First-principles data

| Formula | Space group | System | Method | Remark | Result |
|---|---|---|---|---|---|
| V3Mo | Cmcm | (010) surface, 12.6 Å film | r²SCAN+SOC | - | vacuum work function 4.74 eV |
| tetragonal Ti2TaGe2(100) slab | P4/mbm, tetragonal | 10.2 Å thick film | hybrid DFT (HSE06) | doubtful: it includes the strain energy of another functional's geometry | surface formation energy 2.60 J m⁻² |
| tetragonal RhCo2Pt(100) slab | I-4m2, tetragonal | 7.4 Å thick film | DFT (PBEsol) | - | magnetization M 1.21 μB per atom |
| ScHfIrPd | F-43m | (110) surface, 9.2 Å film | HISS+SOC | - | vacuum work function 3.92 eV |
| monoclinic H6NC2OCl | P21/m, monoclinic | nitrogen-site silicon, on 1 of 4 sublattice sites | r²SCAN+D3(BJ) | - | total magnetization of the cell 1 μ_B; largest atomic spin magnetic moment 0.244 μ_B |
| orthorhombic vanadium(IV) oxybromide | Immm, orthorhombic | 2D slab, 2-layer stack | HISS | - | calculated E_g 1.55 eV |
| rhombohedral Mn2FeTaO6 | R3, rhombohedral | manganese-site silver (site 1 of 2), on 1 of 8 sublattice sites | DFT (PBEsol) | - | substitution energy E_sub 1.98 eV |
| cubic BaZn3P3 | Pm-3n, cubic | neutral phosphorus vacancy, 28-atom host supercell, chemical potentials taken from the elemental phases | hybrid DFT (HSE06) | doubtful: it includes the strain energy of another functional's geometry | formation energy E_f 1.09 eV |